Computed values

Compound; System; Functional; Remark; Bader charge on the attacked La atom [e]; Bader charge q(O) of the leaving atom [e]
amorphous La2Si2O7; reaction La-O + NH3 → La-NH2 + H-O of one molecule with one La-O bond, at one 2.43 Å bond picked as typical, with the attacked La bonded to 8 O, and the leaving O to 1 Si and 2 La at angles of 108° and 157° to the bond, before the molecule comes; r2SCAN+rVV10; a learned potential made the glass; 2.26; -1.55
a-La₂O₃; reaction La-O + H2O → La-OH + H-O of one molecule with one La-O bond, d(La–O) = 2.34 Å, chosen as typical, attacked LaO_7 site, leaving O coordinated by 4 La (96°, 102°, 102° to the bond), clean host, no molecule yet; r2SCAN+rVV10; a learned potential made the glass; 2.07; -1.38